First-principles data

Ta2V3Ru (space group R-3m)
functional: r2SCAN+rVV10
formation enthalpy: -0.31 eV per atom